DFT results

At the LDA level, neutral antisite gallium on the indium sublattice (Ga_In) (site 1 of 3) in In3Ga2P4Sb (#1) (40 atoms/cell) shows a computed occupied-unoccupied gap of 0.073 eV.

According to r2SCAN, a (110)-cut slab of LaO (roughly 10 Å in thickness, outermost La sites occupied by Nd) has a WF of 2.24 eV.

According to PBEsol, P substituting for S (next to 1 Cr and 2 In) in a sheet of InCrS3 (1 in 12) has a computed occupied-unoccupied gap of 0.000 eV.

At the MACE-MPA-0 (machine-learned potential) level, neutral antisite molybdenum on the nickel sublattice (Mo_Ni) in SrMoNiP2 (#119) (pure-element reservoirs, 25-atom supercell) shows a ΔE_f of 0.65 eV.